Within HSE06, Ge3PbC4 in Pm is found to have a calculated E_gap of 0.00 eV.